triplite-type lithium iron sulfate fluoride, element: Li by r²SCANh → average binding energy per Li atom 3.93 eV, average open-circuit voltage (OCV) for full lithium removal 3.93 V, Li-induced volumetric strain with respect to the empty framework 5.8 %, calculated energy gap E$_g$ of the framework with all Li atoms removed 3.11 eV